At the RPBE level, Cd7Pb (P4/mmm) shows an average DOS within approximately ±0.2 eV of the Fermi level of 0.384 states/eV per atom.
According to TPSS, WGeSi (I4mm) (-3% isotropic strain within the (001) plane) has an average DOS within approximately ±0.2 eV of the Fermi level of 0.188 states/eV per atom and a mean magnitude of the group velocity on the Fermi surface of 5.212 10⁵ m/s.
According to LAK, Sn5C3 (Pmm2) has an average DOS within approximately ±0.2 eV of the Fermi level of 0.150 states/eV per atom.
At the PBEsol+SOC level, TiPdSi2 (P21/m) shows an average DOS within approximately ±0.2 eV of the Fermi level of 0.334 states/eV per atom.
According to LDA, Sn3CGe2 (P3m1) has an average DOS within approximately ±0.2 eV of the Fermi level of 0.116 states/eV per atom.
At the PBEsol level, In2GaAlSe6 (R3) (remark: doubtful) shows an average DOS within approximately ±0.2 eV of the Fermi level of 0.014 states/eV per atom.
According to PBEsol, TiTaC2 (P4/mmm) has an average DOS within approximately ±0.2 eV of the Fermi level of 0.297 states/eV per atom, a mean magnitude of the group velocity on the Fermi surface of 6.945 10⁵ m/s, a VRH shear modulus G of 220.5 GPa, a Hill Young's modulus E_H of 534.4 GPa, a c11 of 598.4 GPa and a c12 of 202.1 GPa.
According to PW91, YFe5 (P6/mmm) (-3% (0001) biaxial strain, out-of-plane dimension fixed) has an average DOS within approximately ±0.2 eV of the Fermi level of 0.875 states/eV per atom, a spin polarisation of the electronic states near the Fermi level of -3.56 % and a maximum local spin moment of 1.891 μ_B.
At the r2SCAN level, ScTaIn2As2 (F222) shows an average DOS within approximately ±0.2 eV of the Fermi level of 0.429 states/eV per atom.
According to PBEsol, dhcp gold (uniaxial strain ε = +0.75% along [0001]) (remark: doubtful: the k-mesh, or the interpolation on it, may be too coarse) has an average DOS within approximately ±0.2 eV of the Fermi level of 0.295 states/eV per atom.
According to TPSS, cubic BaMoO3 (+2% (110) biaxial strain, out-of-plane dimension fixed) (remark: doubtful: the k-mesh, or the interpolation on it, may be too coarse) has an average DOS within approximately ±0.2 eV of the Fermi level of 0.397 states/eV per atom.
At the rev-vdW-DF2 level, Ta2Nb4C3 (P-3m1) (uniaxial strain ∥ [1-100]: +1.5%, transverse dimensions constant) (remark: doubtful) shows an average DOS within approximately ±0.2 eV of the Fermi level of 0.367 states/eV per atom.
At the PBEsol level, Au2InGaO4 (C2/m) shows an average DOS within approximately ±0.2 eV of the Fermi level of 0.143 states/eV per atom.
At the PBEsol level, alpha′-CoFe (uniaxial strain ε = +2% along [111]) shows an average DOS within approximately ±0.2 eV of the Fermi level of 0.753 states/eV per atom, a mean magnitude of the group velocity on the Fermi surface of 3.698 10⁵ m/s, a spin polarisation of the electronic states near the Fermi level of -59.28 %, a maximum local spin moment of 2.726 μ_B, a ΔE vs. the undeformed cell of 4.428 meV per atom and an applied uniaxial stress (σ > 0 for tension) of 6.580 GPa. In experiments on unstrained CoFe (Pm-3m), the ordered moment is 2.9 μB (for Fe, ordered alloy, neutron diffraction and magnetometer).
At the PBEsol level, ZrNbF6 (Fm-3m) (+3% isotropic strain within the (001) plane) shows an average DOS within approximately ±0.2 eV of the Fermi level of 1.081 states/eV per atom, a ΔE vs. the undeformed cell of 23.83 meV per atom and an average in-plane stress (tensile positive) of 7.072 GPa.
According to rSCAN, Pd6Ge2Si (P-6) has an average DOS within approximately ±0.2 eV of the Fermi level of 0.204 states/eV per atom.
According to PBEsol, W3Ti (Cmmm) (using the W3Mo cell parameters) has an average DOS within approximately ±0.2 eV of the Fermi level of 0.768 states/eV per atom, a mean magnitude of the group velocity on the Fermi surface of 4.712 10⁵ m/s, an isotropically averaged Drude plasma energy of 6.555 eV and a directionally averaged resistivity–mean free path product of 7.516 10⁻¹⁶ Ω m².
At the PBE level, Ru2NbN2 (R3m) (remark: doubtful: the cell's symmetry or starting geometry may have kept it from a lower structure) shows an average DOS within approximately ±0.2 eV of the Fermi level of 0.617 states/eV per atom.
According to PBE, tungsten digermanide (WGe2) (I4/mmm) (under 3 GPa pressure) has an average DOS within approximately ±0.2 eV of the Fermi level of 0.301 states/eV per atom and a mean magnitude of the group velocity on the Fermi surface of 4.690 10⁵ m/s.
According to PBEsol, strontium iron niobate (Sr2FeNbO6) (P4/mmm) (+4.5% isotropic strain within the (110) plane) has an average DOS within approximately ±0.2 eV of the Fermi level of 0.241 states/eV per atom, a spin polarisation of the electronic states near the Fermi level of -45.55 %, a maximum local spin moment of 3.287 μ_B, a ΔE vs. the undeformed cell of 35.67 meV per atom and an average in-plane stress (tensile positive) of 9.876 GPa.
According to rSCAN, Nb3Al5 (Pmmm) (+1.5% isotropic strain within the (001) plane) has an average DOS within approximately ±0.2 eV of the Fermi level of 0.487 states/eV per atom.
At the LDA level, SbNbTe4 (P-6m2) shows an average DOS within approximately ±0.2 eV of the Fermi level of 0.876 states/eV per atom.
At the optB88-vdW level, TaSi2C2Sn (Imm2) shows an average DOS within approximately ±0.2 eV of the Fermi level of 0.406 states/eV per atom.
At the PBEsol level, CoPdCu (P-3m1) (-0.75% isotropic strain within the (0001) plane) shows an average DOS within approximately ±0.2 eV of the Fermi level of 0.913 states/eV per atom, a spin polarisation of the electronic states near the Fermi level of -60.59 %, a maximum local spin moment of 1.838 μ_B and a ΔE vs. the undeformed cell of 2.052 meV per atom.